Calculated properties

Formula, Case, Functional, Remark, Result
amorphous In-Ga oxide (In:Ga = 1:1), "Ga atom (bonded to 4 O; 3.67 Å from the defect) at interstitial H (charge +1; as a hydroxyl; nearest metals In at 2.7 Å, In at 2.7 Å, Ga at 2.8 Å, In at 2.8 Å and In at 2.9 Å)", r2SCAN meta-GGA, such values missed their lab check; a learned potential made the glass; includes a lasting rearrangement of the glass, quadrupole coupling C_Q of ⁷¹Ga -12.0 MHz; field-gradient asymmetry η 0.47
the gas-phase reaction Mg(OEt)2 + H2O → Mg(OH)(OEt) + EtOH, -, CCSD(T)//PBE0-D3(BJ), not checked against measurements; the saddle lies below the separated products; the reactants first form a complex; the barrier from the reactants' complex may be much higher, "activation enthalpy at 298 K (one step, from separated reactants) -78.8 kJ/mol"
an isolated pair of neutral C and Sn atoms, "lowest electronic state found, spin-unrestricted", scalar-relativistic r²SCAN, -, net number of unpaired spins (0.15 Å apart) 0.00; net number of unpaired spins (0.2 Å apart) 0.00; net number of unpaired spins (0.25 Å apart) 0.00; net number of unpaired spins (0.3 Å apart) 0.00; net number of unpaired spins (0.35 Å apart) 0.00; net number of unpaired spins (0.4 Å apart) 0.00
"K–Hf pair (neutral atoms, isolated)", "lowest potential curve found, separated-atom asymptote set to zero", scalar-relativistic r²SCAN, not checked against measurements, interaction energy (0.7 Å apart) 584.6 eV; interaction energy (0.8 Å apart) 355.9 eV; interaction energy (0.9 Å apart) 221.5 eV